optB88-vdW//rev-vdW-DF2 run on the reaction Ni(dmap)* → Ni(CH3N(CH2)CH2CH(CH3)O)* + H* on Ni(111), dmap: 1-dimethylamino-2-propoxide (remark: the same calculation in rev-vdW-DF2 missed its lab check) finished: activation energy from the adsorbed reactant = 1.30 eV
r²SCAN+rVV10//rev-vdW-DF2 run on surface decomposition of SiH2F* to SiH2* + F* on the Si termination of TaSi2(10-12) (remark: not checked against measurements) finished: ΔE_rxn (species adsorbed separately) = -0.04 eV
BEEF-vdW on rev-vdW-DF2 geometries run on bare Cu(111) surface, ordered monolayer of the thiol C11H22S (R-SH → RS* + ½ H2, R = undec-10-enyl), molecular coverage 3.64 nm⁻², 1 per periodic cell (remark: not checked against measurements; without the metal adatoms that real thiolates bind) finished: reaction energy per molecule relative to the uncoated surface and gas-phase molecules (negative = favorable) = -1.25 eV
scalar-relativistic r²SCAN run on an isolated pair of neutral Kr and Ba atoms, lowest electronic state found, classical scattering by the repulsive part of the potential, Ba striking Kr at rest, by laboratory energy (remark: not checked against measurements) finished: S_n(E = 264 eV) = 748 eV Å², S_n(E = 792 eV) = 1330 eV Å², S_n(E = 2639 eV) = 2320 eV Å², S_n(E = 7916 eV) = 3660 eV Å²